PET-OMat-S (machine-learned potential) predicts that Sn2GeSiN4 (No. 121) has a lowest optical phonon at the zone centre (negative if imaginary) of -68.56 cm⁻¹. SevenNet-l3i5 (machine-learned potential) gives LiLa2AgO2S2 (P-4m2) a lowest optical phonon at the zone centre (negative if imaginary) of 46.57 cm⁻¹. GGA-PBEsol predicts that uranium trialuminide (No. 221) (+0.75% uniaxial strain along [001]) (remark: not the ground state) has a lowest optical phonon at the zone centre (negative if imaginary) of 182.2 cm⁻¹. r²SCAN predicts that SrMg2Cu2 (No. 139) has a lowest optical phonon at the zone centre (negative if imaginary) of 106.9 cm⁻¹. PET-OMat-S (machine-learned potential) gives Pd2Cu13 (No. 2) a lowest optical phonon at the zone centre (negative if imaginary) of 97.11 cm⁻¹. PET-OMat-S (machine-learned potential) gives Ti4MoAl3 (No. 123) a lowest optical phonon at the zone centre (negative if imaginary) of 96.04 cm⁻¹. r²SCAN predicts that AuGaGeSe4 (I-4) has a lowest optical phonon at the zone centre (negative if imaginary) of 30.28 cm⁻¹. MEAM (force field) predicts that V11Co (No. 71) has a lowest optical phonon at the zone centre (negative if imaginary) of 112.7 cm⁻¹.